First-principles data

Compound; Symmetry; Theory; Calculated lowest direct bandgap [eV]
Li3SbS3; No. 161; HSE06; 3.39
MgPdCl6; No. 146; r²SCAN+rVV10; 1.77